Calculated properties

interstitial H near the SiO2/Si0.75Ge0.25(110) interface, with the Si0.75Ge0.25 strained to Si, distance to interface 2 = 5.2 Å, in a-SiO2, CN(O) = 1 at q = +1, CN(Si) = 1 at q = -1 | DFT-HSE06 (remark: one site in one model; a metastable level; its depth differs with its charge; this method missed its lab check) | transition level above valence band of Si0.75Ge0.25 (0/-1): 0.35 eV | transition level below conduction band of Si0.75Ge0.25 (0/-1): 0.54 eV | transition level above valence band of amorphous SiO2 (0/-1): 4.21 eV | transition level below conduction band of amorphous SiO2 (0/-1): 3.26 eV